crystal, case, method, remark, result
a-InGaZnO4, "Zn atom (bonded to 4 O; 2.63 Å from the defect) at an O vacancy (charge +2; the missing O was bonded to 1 Ga and 3 Zn; nearest metals Zn at 2.1 Å, Zn at 2.6 Å, Zn at 2.7 Å, Ga at 2.9 Å and In at 3.5 Å)", HSE06 on r²SCAN geometries, such values missed their lab check; a learned potential made the glass, nuclear quadrupole coupling constant C_Q of ⁶⁷Zn -34.0 MHz
"amorphous mixed oxide of indium, gallium and zinc in the atomic proportions 1:2:1", "Zn atom (bonded to 4 O; 3.47 Å from the defect) at an O vacancy (charge 0; the missing O was bonded to 1 In, 2 Ga and 1 Zn; nearest metals Ga at 1.6 Å, In at 1.6 Å, Zn at 1.9 Å, Ga at 3.2 Å and Ga at 3.2 Å)", DFT (r2SCAN), such values missed their lab check; a learned potential made the glass; includes a lasting rearrangement of the glass, nuclear quadrupole coupling constant C_Q of ⁶⁷Zn 18.2 MHz; electric-field-gradient (EFG) asymmetry η 0.56
non-crystalline Ga-Zn oxide of metal composition Ga:Zn = 1:5, "Zn atom (bonded to 4 O at 1.91 to 2.07 Å), pristine, quenched model 2", DFT (r2SCAN), such values missed their lab check; a learned potential made the glass, nuclear quadrupole coupling constant C_Q of ⁶⁷Zn -21.3 MHz; electric-field-gradient (EFG) asymmetry η 0.35
non-crystalline Ga-Zn oxide of metal composition Ga:Zn = 1:2, "Zn atom (bonded to 4 O; 3.79 Å from the defect) at an O vacancy (charge 0; the missing O was bonded to 1 Ga and 2 Zn; nearest metals Ga at 1.5 Å, Zn at 1.6 Å, Zn at 2.0 Å, Ga at 3.1 Å and Zn at 3.6 Å)", HSE06 on r²SCAN geometries, such values missed their lab check; a learned potential made the glass, nuclear quadrupole coupling constant C_Q of ⁶⁷Zn 3.4 MHz
amorphous In-Ga-Zn oxide (In:Ga:Zn = 2:1:3), "Zn atom (bonded to 4 O at 1.92 to 2.07 Å) (the 2nd highest in coupling of 3 such), defect-free, quenched sample 2", r²SCAN with semicore states, such values missed their lab check; a learned potential made the glass, nuclear quadrupole coupling constant C_Q of ⁶⁷Zn 20.2 MHz
amorphous In-Ga-Zn oxide (In:Ga:Zn = 1:3:2), "Zn atom (bonded to 4 O; 3.80 Å from the defect) at interstitial H (charge -1; as a hydroxyl; nearest metals Ga at 2.4 Å, Zn at 2.5 Å, In at 3.1 Å, Ga at 3.4 Å and Zn at 3.7 Å)", DFT (r2SCAN), "such values missed their lab check; a learned potential made the glass; it may ionize in a larger cell; metals trap two of the electrons, and in HSE06 such forms are almost never as stable as charge +1", nuclear quadrupole coupling constant C_Q of ⁶⁷Zn -27.1 MHz; electric-field-gradient (EFG) asymmetry η 0.63
non-crystalline In-Zn oxide of metal composition In:Zn = 1:5, "Zn atom (neighbours O at 1.99, 2.00 and 2.04 Å; H at 1.66 Å; nearest metal Zn at 2.97 Å; 1.66 Å from the defect) at interstitial H (charge -1; as H on metal; nearest metals Zn at 1.7 Å, Zn at 1.7 Å, In at 2.7 Å, In at 3.0 Å and Zn at 3.0 Å)", HSE06 on r²SCAN geometries, such values missed their lab check; a learned potential made the glass; usually not the lowest form at this charge, nuclear quadrupole coupling constant C_Q of ⁶⁷Zn -18.8 MHz; electric-field-gradient (EFG) asymmetry η 0.47
"amorphous mixed oxide of indium, gallium and zinc in the atomic proportions 2:1:2", "Zn atom (bonded to 4 O; 3.92 Å from the defect) at interstitial H (charge -1; as H on metal; nearest metals In at 1.9 Å, In at 2.0 Å, Zn at 3.1 Å, Zn at 3.2 Å and In at 3.3 Å)", LAK on r²SCAN geometries, such values missed their lab check; a learned potential made the glass; the structure isn't a minimum in HSE06; usually not the lowest form at this charge, nuclear quadrupole coupling constant C_Q of ⁶⁷Zn 28.1 MHz
non-crystalline In-Zn oxide of metal composition In:Zn = 1:3, "Zn atom (bonded to 5 O; 3.76 Å from the defect) at an O vacancy (charge +2; the missing O was bonded to 2 In and 2 Zn; nearest metals In at 1.6 Å, Zn at 2.8 Å, In at 2.8 Å, Zn at 3.2 Å and Zn at 3.2 Å)", DFT (r2SCAN), such values missed their lab check; a learned potential made the glass; includes a lasting rearrangement of the glass, nuclear quadrupole coupling constant C_Q of ⁶⁷Zn 17.4 MHz; electric-field-gradient (EFG) asymmetry η 0.89
"amorphous mixed oxide of indium, gallium and zinc in the atomic proportions 1:1:4", "Zn atom (bonded to 4 O; 3.16 Å from the defect) at interstitial H (charge -1; as a hydroxyl; nearest metals Ga at 2.5 Å, Zn at 2.6 Å, Zn at 2.6 Å, In at 2.6 Å and Zn at 2.7 Å)", DFT (r2SCAN), "such values missed their lab check; a learned potential made the glass; it may ionize in a larger cell; metals trap two of the electrons, and in HSE06 such forms are almost never as stable as charge +1", nuclear quadrupole coupling constant C_Q of ⁶⁷Zn 12.4 MHz; electric-field-gradient (EFG) asymmetry η 0.76
"amorphous mixed oxide of indium, gallium and zinc in the atomic proportions 5:1:3", "Zn atom (bonded to 4 O; to 5 O without the defect; 3.89 Å from the defect) at an O vacancy holding two H (charge +2; as one H on metal and a hydroxyl; the missing O was bonded to 2 In and 1 Zn; nearest metals In at 2.0 Å, In at 2.1 Å, Zn at 2.3 Å, In at 3.2 Å and Zn at 3.3 Å)", DFT (r2SCAN), "such values missed their lab check; a learned potential made the glass; the sign means little, as η is near 1", nuclear quadrupole coupling constant C_Q of ⁶⁷Zn 20.0 MHz; electric-field-gradient (EFG) asymmetry η 0.91
amorphous In-Ga-Zn oxide (In:Ga:Zn = 3:1:1), "Zn atom (bonded to 5 O at 1.94 to 2.21 Å), defect-free, quenched sample 2", r²SCAN with semicore states, such values missed their lab check; a learned potential made the glass, nuclear quadrupole coupling constant C_Q of ⁶⁷Zn -15.7 MHz
amorphous Ga-Zn oxide (Ga:Zn = 1:1), "Zn atom (bonded to 4 O; 2.58 Å from the defect) at interstitial H (charge +1; as a hydroxyl; nearest metals Ga at 2.4 Å, Ga at 2.5 Å, Ga at 2.5 Å, Zn at 2.6 Å and Zn at 2.7 Å)", HSE06 on r²SCAN geometries, such values missed their lab check; a learned potential made the glass, nuclear quadrupole coupling constant C_Q of ⁶⁷Zn 17.4 MHz
non-crystalline In-Zn oxide of metal composition In:Zn = 1:2, "Zn atom (neighbours O at 1.91, 1.94 and 1.95 Å; H at 1.70 Å; nearest metal In at 2.87 Å; 1.7 Å from the defect) at an O vacancy holding one H (charge -1; as H on metal; the missing O was bonded to 2 In and 2 Zn; nearest metals Zn at 1.9 Å, Zn at 2.0 Å, In at 2.2 Å, In at 2.4 Å and Zn at 3.3 Å)", LAK on r²SCAN geometries, "such values missed their lab check; a learned potential made the glass; it may ionize in a larger cell; metals trap two of the electrons, and in HSE06 such forms are almost never as stable as charge +1", nuclear quadrupole coupling constant C_Q of ⁶⁷Zn -16.3 MHz; electric-field-gradient (EFG) asymmetry η 0.61
"amorphous mixed oxide of indium, gallium and zinc in the atomic proportions 1:3:6", "Zn atom (bonded to 4 O at 1.88 to 2.12 Å), pristine, quenched model 2", DFT (r2SCAN), "such values missed their lab check; a learned potential made the glass; the sign means little, as η is near 1", nuclear quadrupole coupling constant C_Q of ⁶⁷Zn -27.6 MHz; electric-field-gradient (EFG) asymmetry η 0.98
amorphous In-Ga-Zn oxide (In:Ga:Zn = 4:2:3), "Zn atom (bonded to 4 O; 3.44 Å from the defect) at interstitial H (charge -1; as a hydroxyl; nearest metals Zn at 2.4 Å, Ga at 2.5 Å, Zn at 3.0 Å, In at 3.2 Å and Ga at 3.3 Å)", DFT (r2SCAN), "such values missed their lab check; a learned potential made the glass; it may ionize in a larger cell; metals trap two of the electrons, and in HSE06 such forms are almost never as stable as charge +1; includes a lasting rearrangement of the glass", nuclear quadrupole coupling constant C_Q of ⁶⁷Zn 26.9 MHz; electric-field-gradient (EFG) asymmetry η 0.33
amorphous In-Zn oxide (In:Zn = 1:1), "Zn atom (bonded to 4 O; 2.76 Å from the defect) at interstitial H (charge -1; as H on metal; nearest metals In at 2.0 Å, In at 2.0 Å, Zn at 2.8 Å, In at 2.9 Å and In at 3.8 Å)", LAK on r²SCAN geometries, such values missed their lab check; a learned potential made the glass; usually not the lowest form at this charge, nuclear quadrupole coupling constant C_Q of ⁶⁷Zn -20.5 MHz
"amorphous mixed oxide of indium, gallium and zinc in the atomic proportions 1:1:2", "Zn atom (bonded to 4 O; 3.69 Å from the defect) at an O vacancy (charge 0; the missing O was bonded to 2 Ga and 1 Zn; nearest metals Ga at 1.6 Å, Ga at 1.6 Å, Zn at 2.4 Å, Zn at 3.2 Å and Zn at 3.6 Å)", HSE06 on r²SCAN geometries, "such values missed their lab check; a learned potential made the glass; the sign means little, as η is near 1", nuclear quadrupole coupling constant C_Q of ⁶⁷Zn -24.5 MHz
"amorphous mixed oxide of indium, gallium and zinc in the atomic proportions 4:1:1", "Zn atom (bonded to 4 O; 3.00 Å from the defect) at an O vacancy holding one H (charge +1; as H on metal; the missing O was bonded to 3 In and 1 Ga; nearest metals In at 2.1 Å, Ga at 2.2 Å, In at 2.3 Å, In at 2.7 Å and Zn at 3.0 Å)", LAK on r²SCAN geometries, such values missed their lab check; a learned potential made the glass, nuclear quadrupole coupling constant C_Q of ⁶⁷Zn 25.9 MHz
"amorphous mixed oxide of indium, gallium and zinc in the atomic proportions 5:1:6", "Zn atom (bonded to 4 O; 3.40 Å from the defect) at an O vacancy (charge 0; the missing O was bonded to 2 In and 1 Ga; nearest metals Ga at 1.5 Å, In at 1.8 Å, Zn at 3.2 Å, In at 3.3 Å and Zn at 3.4 Å)", DFT (r2SCAN), such values missed their lab check; a learned potential made the glass; includes a lasting rearrangement of the glass, nuclear quadrupole coupling constant C_Q of ⁶⁷Zn -18.0 MHz; electric-field-gradient (EFG) asymmetry η 0.46